DFT results

Crystal; Space group; Functional; Remark; Result; measured
AlSiO3(OH) phase Egg; -; r2SCAN; -; "electronic dielectric constant 3.04; lattice contribution to the static dielectric constant 6.49; optical refractive index 1.74; Δn 0.024; normal-incidence reflectance below the band gap 0.073; electronic polarizability αe 5.21 Å³ per formula unit"; AlSiO3(OH) (pianlinite): refractive index 1.539 (at 589 nm, single value)
Rb6HgSe4; P6_3mc, hexagonal; HSE06; -; "electronic dielectric constant 3.80; optical refractive index 1.95; Δn 0.022; normal-incidence reflectance below the band gap 0.103; electronic polarizability αe 46.5 Å³ per formula unit"; -
W11MoO36; Pmmm, orthorhombic; r2SCAN; has imaginary modes; "electronic dielectric constant 6.93; optical refractive index 2.63; Δn 0.168; normal-incidence reflectance below the band gap 0.202; electronic polarizability αe 114 Å³ per formula unit; ωLO,max 987 1/cm"; -
SrAg2(CO3)2; P-3, trigonal; r²SCAN and r²SCAN+rVV10; -; "electronic dielectric constant 3.04; lattice contribution to the static dielectric constant 3.86; optical refractive index 1.74; Δn 0.146; normal-incidence reflectance below the band gap 0.074; electronic polarizability αe 14.8 Å³ per formula unit"; -